Relaxed structures from a DFT study of N on C's site at the perfect screw dislocation in SiC (F-43m)

They can include metastable forms and reference structures, such as a clean host or a free molecule. Learned potentials proposed many of the starting structures, and made any amorphous part.

The defect in the dipole's cell (C287NSi288, charge -1), relaxed in r2SCAN:
576
Lattice="16.3671 -15.1168 1.5399 15.8743 15.1168 -1.5401 0 0 12.3218" pbc="T T T"
Si 23.153 7.867 -0.745
C 10.642 7.19 -0.57
C 21.36 7.274 -0.588
Si 10.643 5.308 -0.52
Si 12.423 7.831 -0.463
Si 19.551 10.426 -0.458
C 14.236 4.706 -0.383
C 19.582 4.757 -0.438
Si 16.011 5.356 -0.378
C 16.001 7.243 -0.409
Si 17.78 7.89 -0.439
C 12.422 9.714 -0.433
C 17.772 9.779 -0.396
Si 14.194 10.365 -0.362
Si 14.264 2.82 -0.275
C 14.176 12.25 -0.249
Si 15.936 12.91 -0.219
C 10.922 -0.393 0.047
Si 26.022 0.217 0.001
Si 31.331 0.304 0.021
C 15.878 14.795 -0.024
Si 4.421 0.37 0.07
Si 23.105 0.428 0.144
C 19.775 -2.807 0.306
Si 10.877 -2.282 0.296
C 4.373 2.25 0.299
Si 27.68 2.77 0.339
Si 21.551 -2.154 0.364
C 25.896 2.1 0.444
C 9.127 -2.991 0.524
Si 6.146 2.871 0.504
Si 9.095 -4.82 0.603
C 6.143 4.756 0.582
C 23.407 -5.34 0.666
Si 24.064 5.341 0.698
C 24.065 7.231 0.742
C 7.284 -5.364 0.843
Si 7.938 5.342 0.814
C 7.945 7.228 0.77
Si 25.199 -4.746 0.917
C 22.259 4.786 0.923
Si 9.741 7.824 0.93
C 25.19 -2.854 0.999
Si 22.263 2.925 1.011
Si 20.463 7.908 0.987
C 20.46 9.8 1.036
Si 5.422 -2.136 1.146
C 8.27 -0.462 1.121
C 9.805 2.143 1.074
C 11.553 4.681 1.065
Si 13.332 5.325 1.132
Si 18.685 5.381 1.109
C 13.324 7.211 1.095
C 18.68 7.27 1.084
Si 15.102 7.859 1.132
Si 11.524 10.336 1.098
C 3.651 -2.798 1.203
Si 26.967 -2.264 1.233
C 20.496 2.246 1.212
Si 11.576 2.794 1.176
C 16.908 4.736 1.171
C 15.093 9.745 1.169
Si 16.867 10.397 1.171
C 15.163 2.193 1.302
Si 16.931 2.849 1.277
C 16.841 12.283 1.285
Si 20.495 0.352 1.444
C 26.9 -0.383 1.522
C 18.751 -0.292 1.525
Si 9.947 0.266 1.461
Si 15.223 0.306 1.504
C 13.47 -0.352 1.553
C 5.318 -0.255 1.577
Si 1.75 0.339 1.551
Si 28.67 0.273 1.575
Si 13.519 -2.237 1.745
C 15.407 -12.924 1.753
Si 17.173 -12.268 1.774
C 17.084 -2.833 1.764
Si 18.852 -2.174 1.778
C 28.605 2.159 1.823
Si 3.474 2.876 1.842
C 17.154 -10.38 1.88
Si 13.571 -9.8 1.92
Si 18.93 -9.732 1.941
Si 15.345 -7.259 1.919
C 15.336 -5.372 1.882
Si 17.113 -4.719 1.879
C 11.754 -2.89 1.851
C 11.789 -10.449 1.989
C 13.566 -7.909 1.957
C 18.927 -7.845 1.966
C 20.709 -5.314 2.014
Si 11.764 -4.775 1.958
C 22.508 -2.784 2.046
Si 8.181 -2.25 2.01
Si 9.984 -7.29 2.124
Si 20.711 -7.203 2.062
C 9.986 -5.409 2.123
Si 22.504 -4.687 2.142
Si 6.998 0.445 2.106
C 7.053 2.309 2.096
Si 24.973 2.812 2.125
C 24.979 4.702 2.171
Si 23.156 7.879 2.335
Si 6.377 -4.696 2.446
C 8.859 4.695 2.428
C 26.115 -5.42 2.472
C 6.386 -2.793 2.54
Si 23.074 0.492 2.544
C 23.167 2.357 2.536
Si 8.859 2.805 2.493
Si 21.358 5.402 2.503
C 10.643 7.194 2.513
C 21.36 7.285 2.493
Si 24.309 -2.245 2.571
C 19.58 4.762 2.641
Si 10.648 5.311 2.562
Si 12.424 7.831 2.619
Si 17.779 7.888 2.642
C 12.422 9.714 2.649
Si 19.549 10.421 2.622
Si 19.595 2.874 2.748
C 14.232 4.702 2.699
Si 16.009 5.353 2.704
C 16 7.24 2.672
C 17.77 9.776 2.684
Si 14.194 10.366 2.72
C 27.888 -2.9 2.752
Si 2.729 -2.175 2.809
C 12.48 2.159 2.78
C 17.825 2.227 2.836
Si 14.256 2.814 2.807
C 14.176 12.251 2.833
Si 29.646 -2.241 2.852
Si 15.936 12.911 2.864
C 21.406 -0.253 3.024
Si 12.533 0.278 3.043
Si 17.863 0.34 3.03
C 10.73 -0.376 3.133
C 29.608 -0.355 3.054
C 2.632 -0.291 3.058
C 16.118 -0.322 3.069
Si 31.352 0.305 3.091
Si 4.366 0.361 3.142
C 15.88 14.797 3.062
Si 26.068 0.266 3.163
C 18.075 -12.891 3.292
Si 14.501 -12.303 3.329
C 14.418 -2.867 3.301
Si 16.181 -2.207 3.267
C 14.478 -10.413 3.436
Si 16.254 -9.762 3.429
C 18.016 -5.337 3.446
Si 14.439 -4.752 3.413
C 19.768 -2.797 3.385
Si 10.835 -2.253 3.376
Si 21.543 -2.129 3.446
C 4.372 2.251 3.38
Si 27.697 2.793 3.426
C 19.828 -10.357 3.488
C 16.246 -7.874 3.461
Si 12.67 -7.287 3.515
Si 18.025 -7.225 3.489
C 12.666 -5.401 3.484
Si 19.798 -4.688 3.508
C 24.377 -0.448 3.474
C 25.927 2.147 3.534
Si 10.893 -9.809 3.575
Si 21.608 -9.724 3.627
C 10.89 -7.925 3.62
C 21.608 -7.845 3.635
C 9.046 -2.82 3.6
Si 6.136 2.925 3.594
C 23.409 -5.364 3.743
Si 9.066 -4.744 3.68
C 6.139 4.784 3.67
Si 23.402 -7.245 3.794
Si 24.053 5.345 3.782
C 24.062 7.235 3.82
C 7.28 -5.344 3.924
Si 7.942 5.346 3.896
C 7.946 7.229 3.852
Si 25.221 -4.818 3.984
C 22.25 4.788 4.014
Si 9.742 7.822 4.021
C 25.251 -2.986 4.057
Si 22.255 2.909 4.091
C 11.547 4.673 4.149
Si 20.458 7.908 4.071
C 20.453 9.794 4.119
Si 5.423 -2.157 4.225
C 9.785 2.117 4.178
Si 13.33 5.321 4.215
Si 18.684 5.382 4.191
C 13.323 7.208 4.177
C 18.677 7.269 4.166
Si 15.101 7.858 4.213
Si 11.522 10.335 4.184
C 3.65 -2.808 4.282
Si 27.001 -2.283 4.302
C 20.485 2.254 4.29
Si 11.567 2.78 4.266
C 16.907 4.736 4.253
C 15.094 9.745 4.251
Si 16.868 10.398 4.252
C 15.162 2.193 4.381
Si 16.93 2.849 4.358
C 16.843 12.286 4.367
Si 20.506 0.362 4.512
C 13.468 -0.355 4.602
C 27.039 -0.397 4.57
C 5.259 -0.289 4.635
C 18.746 -0.283 4.598
Si 1.755 0.34 4.643
Si 15.218 0.304 4.568
Si 28.737 0.273 4.645
Si 6.979 0.419 4.624
Si 9.901 0.241 4.72
C 15.413 -12.924 4.831
C 17.081 -2.831 4.846
Si 13.514 -2.24 4.814
Si 17.177 -12.268 4.854
C 11.75 -2.896 4.909
Si 18.848 -2.167 4.859
C 28.621 2.159 4.9
Si 3.474 2.877 4.926
C 17.155 -10.381 4.96
Si 13.577 -9.792 5.003
Si 18.93 -9.735 5.021
C 13.569 -7.904 5.04
C 18.924 -7.85 5.046
Si 15.347 -7.257 5.002
C 15.336 -5.37 4.964
Si 11.763 -4.779 5.027
Si 17.112 -4.718 4.961
C 11.799 -10.433 5.072
Si 20.707 -7.214 5.141
C 20.7 -5.33 5.09
C 22.487 -2.829 5.096
Si 9.982 -7.289 5.187
C 9.983 -5.408 5.172
Si 22.491 -4.712 5.212
C 24.363 -0.461 5.18
C 7.043 2.241 5.156
Si 24.951 2.797 5.189
Si 8.175 -2.3 5.268
C 24.967 4.696 5.25
Si 23.152 7.873 5.419
Si 6.367 -4.708 5.535
Si 24.296 -2.305 5.477
C 8.85 4.691 5.509
C 26.115 -5.427 5.567
C 6.367 -2.82 5.643
C 8.263 -0.47 5.608
C 23.147 2.28 5.576
Si 8.84 2.799 5.573
Si 10.643 5.308 5.645
Si 21.355 5.407 5.581
C 10.641 7.191 5.597
C 21.357 7.286 5.576
C 19.578 4.764 5.723
Si 12.423 7.831 5.701
Si 17.781 7.89 5.725
C 12.42 9.714 5.732
Si 19.551 10.426 5.705
C 27.887 -2.903 5.839
Si 19.594 2.876 5.826
C 14.237 4.706 5.781
Si 16.012 5.356 5.785
C 16.002 7.243 5.754
C 17.772 9.779 5.767
Si 14.192 10.365 5.802
Si 2.734 -2.169 5.891
Si 29.644 -2.241 5.938
C 12.5 2.163 5.863
C 17.824 2.227 5.919
Si 14.265 2.82 5.889
C 14.174 12.25 5.916
Si 15.934 12.91 5.946
C 29.615 -0.357 6.148
C 2.661 -0.285 6.147
C 21.322 -0.32 6.062
Si 26.017 0.232 6.071
Si 12.618 0.278 6.122
Si 17.857 0.339 6.106
Si 23.017 0.46 6.085
C 15.877 14.795 6.144
C 10.922 -0.392 6.209
C 16.102 -0.32 6.151
Si 31.351 0.305 6.181
Si 4.422 0.371 6.233
Si 16.175 -2.206 6.348
C 18.077 -12.89 6.375
Si 14.508 -12.299 6.41
C 14.408 -2.862 6.382
C 14.482 -10.412 6.516
Si 16.255 -9.762 6.51
C 16.246 -7.876 6.541
C 18.013 -5.344 6.526
Si 14.435 -4.749 6.494
C 19.758 -2.817 6.461
Si 10.878 -2.281 6.457
Si 21.53 -2.165 6.505
C 4.374 2.251 6.461
Si 27.679 2.773 6.495
C 19.828 -10.356 6.57
Si 12.665 -7.283 6.596
Si 18.024 -7.228 6.569
C 12.658 -5.395 6.565
Si 19.793 -4.7 6.587
C 25.897 2.115 6.588
Si 10.884 -9.807 6.655
Si 21.607 -9.717 6.718
C 10.881 -7.913 6.7
C 21.608 -7.839 6.719
C 9.128 -2.99 6.686
Si 6.147 2.872 6.666
C 6.144 4.758 6.744
C 23.404 -5.354 6.82
Si 9.095 -4.818 6.765
Si 23.403 -7.238 6.875
Si 24.06 5.344 6.862
C 7.943 7.233 6.932
C 24.064 7.234 6.904
C 7.285 -5.359 7.005
Si 7.938 5.345 6.977
Si 25.199 -4.759 7.051
C 25.194 -2.883 7.097
C 22.255 4.79 7.085
Si 9.736 7.839 7.094
C 9.805 2.145 7.236
Si 22.265 2.923 7.159
C 11.553 4.684 7.229
C 18.68 7.271 7.248
Si 20.464 7.908 7.154
C 20.46 9.8 7.2
Si 5.422 -2.135 7.308
C 8.271 -0.461 7.283
Si 11.577 2.796 7.339
C 16.91 4.736 7.335
Si 13.333 5.326 7.295
Si 18.687 5.381 7.274
C 13.324 7.212 7.258
Si 15.101 7.86 7.294
C 15.092 9.746 7.332
Si 11.515 10.348 7.258
Si 16.865 10.397 7.334
C 3.651 -2.798 7.366
Si 26.964 -2.255 7.367
C 20.495 2.248 7.364
Si 16.934 2.848 7.442
C 16.838 12.283 7.449
C 15.165 2.193 7.467
C 26.919 -0.382 7.614
Si 9.948 0.267 7.623
Si 20.478 0.351 7.583
C 13.472 -0.352 7.718
C 5.318 -0.255 7.74
C 18.737 -0.294 7.682
Si 1.748 0.34 7.717
Si 15.225 0.306 7.671
Si 28.669 0.271 7.705
C 15.414 -12.923 7.914
Si 17.176 -12.266 7.936
C 17.082 -2.835 7.925
Si 13.52 -2.237 7.908
Si 18.852 -2.175 7.939
C 17.156 -10.379 8.041
C 15.336 -5.372 8.043
Si 17.113 -4.72 8.04
C 11.755 -2.889 8.014
C 28.604 2.158 7.976
Si 3.474 2.878 8.004
C 11.791 -10.445 8.147
Si 13.572 -9.798 8.08
Si 18.93 -9.732 8.102
C 13.566 -7.908 8.118
C 18.926 -7.846 8.127
Si 15.345 -7.259 8.081
Si 11.765 -4.775 8.12
Si 20.709 -7.205 8.222
C 20.705 -5.321 8.171
C 22.497 -2.805 8.172
Si 8.181 -2.249 8.172
Si 9.984 -7.289 8.286
C 9.986 -5.408 8.284
Si 22.496 -4.689 8.292
Si 6.998 0.446 8.268
C 7.053 2.311 8.258
Si 24.973 2.795 8.272
C 24.98 4.694 8.327
Si 23.074 0.473 8.487
Si 23.156 7.875 8.499
C 26.103 -5.397 8.635
Si 6.378 -4.695 8.609
Si 24.304 -2.236 8.616
C 8.859 4.7 8.59
C 6.386 -2.793 8.703
C 23.18 2.327 8.663
Si 8.859 2.808 8.655
Si 10.646 5.319 8.723
Si 21.367 5.387 8.67
C 10.638 7.207 8.675
C 21.363 7.276 8.66
C 19.585 4.758 8.805
C 16 7.24 8.833
Si 12.421 7.838 8.78
Si 17.779 7.888 8.805
C 12.415 9.723 8.81
C 17.77 9.775 8.846
Si 19.549 10.42 8.785
C 27.872 -2.889 8.908
C 12.481 2.159 8.942
Si 19.607 2.869 8.909
C 14.232 4.702 8.861
Si 16.01 5.353 8.866
Si 14.189 10.369 8.881
Si 2.728 -2.175 8.972
Si 29.631 -2.237 9.013
C 24.41 -0.509 9.015
C 17.835 2.225 9.001
Si 14.257 2.814 8.97
C 14.165 12.255 8.994
Si 15.928 12.911 9.026
C 21.426 -0.245 9.137
C 29.577 -0.353 9.217
C 2.63 -0.292 9.223
C 16.128 -0.321 9.238
Si 12.534 0.278 9.206
Si 17.879 0.337 9.199
C 15.865 14.797 9.225
C 10.73 -0.376 9.295
Si 25.999 0.234 9.261
Si 31.332 0.305 9.256
Si 4.364 0.361 9.305
Si 16.186 -2.207 9.431
C 18.076 -12.89 9.455
Si 14.497 -12.303 9.487
C 14.421 -2.866 9.463
C 19.786 -2.791 9.543
Si 10.835 -2.253 9.538
C 4.372 2.252 9.542
C 14.478 -10.413 9.596
C 19.829 -10.355 9.65
Si 16.254 -9.761 9.59
C 16.247 -7.873 9.622
Si 18.028 -7.222 9.65
C 12.667 -5.402 9.645
C 18.021 -5.334 9.607
Si 14.441 -4.752 9.575
Si 21.575 -2.112 9.58
Si 27.681 2.778 9.581
Si 10.89 -9.813 9.733
Si 12.669 -7.288 9.676
Si 19.806 -4.681 9.665
C 25.912 2.128 9.688
Si 21.609 -9.72 9.789
C 10.89 -7.927 9.78
C 21.61 -7.839 9.796
Si 9.066 -4.745 9.842
C 9.046 -2.821 9.762
Si 6.136 2.927 9.756
C 6.139 4.787 9.831
C 23.407 -5.347 9.903
Si 24.06 5.328 9.94
Si 23.403 -7.232 9.955
C 7.944 7.238 10.013
C 24.063 7.224 9.981
C 7.28 -5.346 10.087
Si 25.208 -4.769 10.149
Si 7.942 5.352 10.057
C 25.223 -2.92 10.214
C 22.266 4.745 10.177
Si 9.737 7.84 10.183
Si 20.46 7.904 10.232
C 9.785 2.117 10.338
Si 22.284 2.847 10.256
C 11.547 4.674 10.307
C 13.322 7.21 10.335
C 18.678 7.266 10.327
C 20.453 9.791 10.28
Si 11.516 10.345 10.346
C 3.65 -2.809 10.444
Si 5.423 -2.157 10.386
Si 11.566 2.781 10.425
C 16.909 4.735 10.414
Si 13.329 5.322 10.374
Si 18.686 5.378 10.352
Si 15.101 7.859 10.373
C 15.093 9.746 10.409
Si 16.867 10.398 10.411
Si 26.975 -2.268 10.46
C 15.165 2.192 10.543
C 20.503 2.246 10.455
Si 16.935 2.847 10.519
C 16.842 12.286 10.525
C 26.953 -0.391 10.746
Si 15.223 0.305 10.731
Si 20.567 0.365 10.665
C 13.471 -0.355 10.764
C 5.259 -0.29 10.796
C 18.793 -0.284 10.769
Si 1.746 0.34 10.806
Si 28.682 0.269 10.806
Si 6.979 0.419 10.784
Si 9.9 0.241 10.88
C 15.406 -12.924 10.993
Si 17.173 -12.268 11.015
C 17.093 -2.829 11.008
Si 13.516 -2.241 10.975
Si 18.866 -2.166 11.018
C 17.155 -10.38 11.121
C 15.34 -5.369 11.125
Si 17.118 -4.716 11.122
C 11.751 -2.897 11.07
C 28.607 2.156 11.061
Si 3.472 2.877 11.086
C 11.795 -10.442 11.231
Si 13.573 -9.796 11.162
Si 18.931 -9.731 11.182
C 13.568 -7.906 11.2
C 18.929 -7.843 11.207
Si 15.347 -7.257 11.162
Si 11.763 -4.78 11.188
Si 9.982 -7.295 11.348
Si 20.714 -7.202 11.301
C 9.982 -5.412 11.334
C 20.713 -5.311 11.252
C 22.518 -2.776 11.269
C 7.042 2.242 11.316
Si 24.964 2.77 11.347
Si 22.508 -4.679 11.375
Si 8.174 -2.301 11.429
C 24.97 4.678 11.413
C 26.103 -5.398 11.734
Si 6.367 -4.711 11.696
Si 24.317 -2.223 11.675
Si 8.839 2.799 11.733
C 8.85 4.691 11.667
Si 21.361 5.392 11.735
C 6.367 -2.821 11.804
C 8.263 -0.471 11.768
C 23.176 2.207 11.777
C 27.873 -2.893 12.005
N 24.461 -0.51 12.008
C 12.499 2.162 12.022
Si 19.602 2.869 11.987
Si 2.733 -2.169 12.05
Si 29.631 -2.239 12.101
C 17.83 2.225 12.079
C 29.579 -0.355 12.314
C 2.66 -0.285 12.305
C 16.114 -0.32 12.311
C 21.409 -0.299 12.269
Si 12.616 0.277 12.281
Si 17.876 0.338 12.265
C 18.073 -12.89 12.535
C 14.412 -2.862 12.542
Si 16.18 -2.205 12.508
Si 14.498 -12.303 12.57
C 14.479 -10.414 12.677
C 19.828 -10.354 12.731
Si 16.254 -9.762 12.67
C 16.247 -7.875 12.702
Si 18.027 -7.225 12.73
C 12.658 -5.397 12.726
C 18.019 -5.339 12.688
Si 14.436 -4.749 12.655
Si 19.802 -4.691 12.748
Si 10.884 -9.815 12.814
Si 12.665 -7.286 12.756
Si 21.607 -9.714 12.879
C 10.88 -7.919 12.861
C 21.61 -7.833 12.881
Si 23.404 -7.23 13.037
